RPBE on rescaled rev-vdW-DF2 geometries run on layer of atomic H on the stepped Mo(321) surface, 10.8 H/nm² (remark: the same calculation in rev-vdW-DF2 missed its lab check on pure metals) finished: mean adsorption energy per H atom (H taken from gaseous ½ H2, negative if exothermic) = -0.61 eV
RPBE on rescaled rev-vdW-DF2 geometries run on layer of atomic H on the Si-terminated tetragonal WSi2(112) surface, 9.7 H/nm² (remark: the same calculation in rev-vdW-DF2 missed its lab check on pure metals) finished: mean adsorption energy per H atom (H taken from gaseous ½ H2, negative if exothermic) = -0.35 eV
r2SCAN+rVV10 on rescaled rev-vdW-DF2 geometries run on layer of atomic H on the Al/Sc-terminated Al3Sc(111) surface, 10.3 H/nm² (remark: the same calculation in rev-vdW-DF2 missed its lab check on pure metals) finished: mean adsorption energy per H atom (H taken from gaseous ½ H2, negative if exothermic) = -0.34 eV
r2SCAN+rVV10 on rescaled rev-vdW-DF2 geometries run on layer of atomic H on the Cu(111) surface, 9.9 H/nm² (remark: the same calculation in rev-vdW-DF2 missed its lab check on pure metals) finished: mean adsorption energy per H atom (H taken from gaseous ½ H2, negative if exothermic) = -0.33 eV
rev-vdW-DF2 run on layer of atomic H on the Ni/Si-terminated NiSi(111) surface, axes b < a < c, 10.4 H atoms/nm² (remark: this method missed its lab check on pure metals; metastable, as a structure with two adatoms bonded lies lower) finished: mean adsorption energy per H atom (H taken from gaseous ½ H2, negative if exothermic) = -0.22 eV
BEEF-vdW on rescaled rev-vdW-DF2 geometries run on layer of atomic H on the Ir(111) surface, 15.5 H/nm² (remark: the same calculation in rev-vdW-DF2 missed its lab check on pure metals) finished: mean adsorption energy per H atom (H taken from gaseous ½ H2, negative if exothermic) = -0.19 eV
BEEF-vdW on rescaled rev-vdW-DF2 geometries run on layer of atomic H on the Al-terminated RuAl(100) surface, 9.8 H/nm² (remark: the same calculation in rev-vdW-DF2 missed its lab check on pure metals) finished: mean adsorption energy per H atom (H taken from gaseous ½ H2, negative if exothermic) = -0.06 eV
rev-vdW-DF2 run on layer of atomic H on the Co/Si-terminated CoSi(100) surface, 10.3 H/nm² (remark: this method missed its lab check on pure metals; the clean slab may be magnetic; metastable, as a structure with two adatoms bonded lies lower) finished: mean adsorption energy per H atom (H taken from gaseous ½ H2, negative if exothermic) = -0.26 eV